substitutional Co on the Sc site at the Al3Sc(111)/Ti(0001) coincidence interface, replacing scandium 1.3 Å away from the interface, one solute atom every 0.87 nm², titanium strained -1.6% and -1.6% to fit a 1:4 ratio of surface cells at 0° rotation | r2SCAN meta-GGA (remark: not checked against measurements; an idealized interface, with no sites tried inside the Ti) | segregation energy relative to a substitutional site in bulk Al3Sc (negative = favorable segregation): -1.24 eV